First-principles data

Task: estimate the r2SCAN+rVV10 result for a free-standing (101) film of 8 cation layers cut from polar orthorhombic (Pca21) HfO2 (polar axis c, at -1.5% biaxial strain, bare) (remark: not checked against measurements).
Answer: bulk stress σxx at the same strain (x along the 4.94 Å in-plane cell edge, tension positive) -6.95 GPa, normal stress in the film plane at 90° to the 4.94 Å cell edge for bulk material under identical strain (compression negative) -6.37 GPa and magnitude of the in-plane shear stress along the 4.94 Å cell edge in the bulk crystal at the same strain 0.06 GPa